ScPtNiCu (Pmmm)
functional: rMS-RPBEl
calculated E_gap: 0.00 eV

Pd2NiSn (P4/mmm)
functional: TM
ΔH_f: -0.45 eV atom⁻¹